First-principles data

When BaAg5 (P6/mmm, No. 191) is calculated with PBEsol (remark: not checked against measurements), the squared Drude plasma frequency (ħω_p)² along a is 13.4 eV² and the squared Drude plasma frequency (ħω_p)² along c is 44.8 eV².